When La2Ni4AuAs3 (space group P-4m2, no. 115) is calculated with r2SCAN meta-GGA, the Au quadrupolar coupling constant CQ (absolute value) is 167 MHz and the highest Au NQR frequency is 83.6 MHz.
We ran r2SCAN meta-GGA on MgSc2Nb3N6 (space group C2/m, no. 12) and found that its visible transmittance T_vis at a film thickness of 10 nm is 44 %.
We ran r²SCAN shifted to the HSE06 gap on K2Na2IO6 (space group C2/m, no. 12) and found that its refractive index at a wavelength of 589 nm is 1.37.
We ran r2SCAN meta-GGA on TiPtCuAu (space group I-4m2, no. 119) and found that its EFG Vzz (Au) is -2.58 ×10²¹ V/m² and its EFG asymmetry parameter η at the Au site is 0.00.
When UAuSi (space group P-6m2, no. 187) is calculated with r2SCAN meta-GGA, the real part of the dielectric constant at a wavelength of 633 nm is 4.4.
We ran r²SCAN+U on a random solid solution of BaCrxCo1−xP2O7 (x = 0.5) (space group P-1, no. 2) and found that its enthalpy of mixing is 1.7 meV atom⁻¹, its interaction parameter Ω is 0.074 eV per shared site and its net spin magnetization is 0.00 μB/atom.
When the Bi self-interstitial (Bi_i) in BiInS3 (space group P21/m, no. 11) is calculated with r²SCAN+rVV10 with HSE06 band edges (remark: further charges may be stable), the E_CBM - E(3+/+) is 0.49 eV.
We ran r2SCAN meta-GGA on the Mössbauer hyperfine parameters of 193Ir in La3Ir3Sb4 (space group I-43d, no. 220) and found that its electric quadrupole splitting at the iridium nucleus is -0.92 mm/s, its EFG Vzz (Ir) is -5.95 ×10²¹ V/m² and its EFG asymmetry parameter η at the Ir site is 0.00.
We ran r²SCAN + spin-orbit coupling on NiAs-type manganese monoantimonide and found that its local orbital moment on Mn for spin quantisation along the c axis is 0.027 μ_B, its local orbital moment on Sb for spin quantisation along the c axis is 0.019 μ_B, its m_orb(Mn) for M ∥ a is 0.039 μ_B and its m_orb(Sb) for M ∥ a is 0.018 μ_B.
We ran r2SCAN meta-GGA on the Mössbauer hyperfine parameters of 197Au in ScPd6Au (space group P4/mmm, no. 123) and found that its electric quadrupole splitting at the gold nucleus is -0.02 mm/s, its EFG Vzz (Au) is -0.21 ×10²¹ V/m² and its EFG asymmetry parameter η at the Au site is 0.00.
We ran r2SCAN meta-GGA on LiH2C5O4 (space group P-1, no. 2) (temperature: 300 K) and found that its frequency at 90% cumulative lattice thermal conductivity is 300 cm^-1.
We ran HSE06 hybrid DFT on Sm3AlC (space group Pm-3m) and found that its intrinsic thermopower at 300 K is 3 μV/K, its intrinsic thermopower at 600 K is 20 μV/K and its intrinsic thermopower at 900 K is 25 μV/K.
We ran r2SCAN meta-GGA on BaAuAl2Ge (space group I4mm) and found that its Au quadrupolar coupling constant CQ (absolute value) is 59.8 MHz and its highest Au NQR frequency is 29.9 MHz.
We ran r2SCAN meta-GGA on the 193Ir Mössbauer spectrum of SrNiIrP2 (space group I-4m2) and found that its electric quadrupole splitting at the iridium nucleus is 0.32 mm/s, its EFG Vzz (Ir) is 2.09 ×10²¹ V/m² and its EFG asymmetry parameter η at the Ir site is 0.00.
We ran r2SCAN meta-GGA on the Mössbauer hyperfine parameters of 197Au in Sr2PtAuAl4 (space group Amm2, no. 38) and found that its electric quadrupole splitting at the gold nucleus is 1.59 mm/s, its EFG Vzz (Au) is 14.3 ×10²¹ V/m² and its EFG asymmetry parameter η at the Au site is 0.56.
When α-germanium(II) telluride is calculated with SCAN, the single-crystal elastic constant C33 is 51.4 GPa, the single-crystal elastic constant C44 is 36.0 GPa and the single-crystal elastic constant C66 is 43.6 GPa.
When Ho(OH)2Cl (space group P21/m) (at 300 K) is calculated with r²SCAN+rVV10, the four-phonon share of heat-carrying phonon scattering in per cent is 8 and the tunnelling contribution as a percentage of thermal conductivity is 4.
We ran r²SCAN+rVV10 on KHgScCl6 (space group P-31c, no. 163) and found that its EFG Vzz (Hg) is 2.33 ×10²¹ V/m² and its EFG asymmetry parameter η at the Hg site is 0.00.
When positive charge carriers (holes) in lithium orthogermanate (space group Cmcm, no. 63) is calculated with HSE06 + spin-orbit coupling, the maximum PF/τ at 300 K is 18 ×10¹⁰ W/(m K² s), the maximum PF/τ at 600 K is 35 ×10¹⁰ W/(m K² s) and the maximum PF/τ at 900 K is 39 ×10¹⁰ W/(m K² s).
When LaIr2Sb2 (space group P4/nmm) is calculated with r2SCAN meta-GGA, the bulk/shear modulus ratio is 4.10.
When Cd replacing Cu (Cd_Cu) in cubic tricopper nitride (reservoirs: phases into which the host would decompose) is calculated with r²SCAN with HSE06 band edges (remark: further charges may be stable), the formation energy in the +1 charge state with the Fermi level at the valence band maximum is 0.31 eV.
When Mg2IrSi2 (space group P4/mbm, no. 127) is calculated with r2SCAN meta-GGA, the EFG Vzz (Ir) is 40.4 ×10²¹ V/m² and the EFG asymmetry parameter η at the Ir site is 0.00.
When Y3Co4Si4 (space group Immm, no. 71) is calculated with r²SCAN + spin-orbit coupling, the anisotropy constant K is 0.024 MJ/m³ and the MCA energy is 0.013 meV per magnetic atom.
When a tetragonal niobium phosphide (001)/rhombohedral aluminum fluoride (10-14) stack is calculated with r²SCAN+rVV10 with HSE06 band edges (remark: this method failed a lab check: a barrier's change between two metals on one substrate), the ΦBn is 1.57 eV and the ΦBp is 9.18 eV.
We ran r2SCAN meta-GGA on CsOsTaO6 (space group Imma) and found that its Curie temperature is 65 K.
We ran HSE06 hybrid DFT on the Sc self-interstitial (Sc_i) in Y3ScO6 (space group R-3, no. 148) and found that its E(3+/2+) - E_VBM is 4.28 eV and its E_CBM - E(3+/2+) is 1.91 eV.
We ran r2SCAN meta-GGA on Ti5Ga2Ge (space group I4/mcm, no. 140) and found that its Curie temperature is 160 K, its mean-field ordering temperature is 345 K, its Curie-Weiss temperature θCW is 342 K, its spin stiffness D is 106 meV Å² and its Aex is 1.4 pJ/m.
We ran r2SCAN meta-GGA on Ca2IrCu2 (space group C2/c) and found that its Ir quadrupolar coupling constant CQ (absolute value) is 290 MHz and its highest Ir NQR frequency is 145 MHz.
We ran r²SCAN + spin-orbit coupling on VPdAu6 (space group P4/mmm, no. 123) and found that its V orbital magnetic moment (spin quantization axis along b) is 0.067 μ_B and its local orbital moment on V for spin quantisation along the c axis is 0.042 μ_B.
When Sr2CrZrO6 (space group I4/m, no. 87) is calculated with r²SCAN + spin-orbit coupling, the anisotropy constant K is -0.44 MJ/m³ and the MCA energy is -0.34 meV per magnetic atom.
When electrons in the conduction band of α-BaCaAlF7 is calculated with HSE06 + spin-orbit coupling, the thermoelectric power (TEP) at 900 K with doping of 1e+18 per cubic centimetre is -551 μV/K, the thermoelectric power (TEP) at 900 K with doping of 1e+19 per cubic centimetre is -354 μV/K and the thermoelectric power (TEP) at 900 K with doping of 1e+20 per cubic centimetre is -168 μV/K.
When La4Pt9Al24 (space group P-1, no. 2) is calculated with r2SCAN meta-GGA, the average Bader charge of Pt is -4.49 e.